Simulation summary

According to HSE06, Al3S4 (space group Fd-3m) has a density of states within about 0.4 eV of the Fermi level of 0.214 states/eV per atom. According to r2SCAN+rVV10, Hf2NbSe3Te3 (space group P3m1) (-2% biaxial strain in the (0001) plane) has a strain normal to the (0001) plane of 0.953 %.